With r2SCAN+U, we obtain for orthorhombic K2VO3 (space group Cmcm, No. 63) a bulk elastic modulus of 62 GPa.